DFT results

compound & theory & remark & result \\
\hline
HoTe(100) (Fm-3m)/Sb2Se3(100) (Pnma) stack & r²SCAN+rVV10 with HSE06 band edges & this method failed a lab check: a barrier's change between two metals on one substrate; 4f levels left out & electron barrier height 0.111 eV; hole barrier height 1.23 eV \\
PtCoO2(0001) (R-3m) deposited on MgTiO3(0001) (R-3), coincidence cell 3 & r²SCAN+rVV10 & this method failed a lab check: work of separation & work per unit area to separate the interface into two free surfaces 1.81 J/m2 \\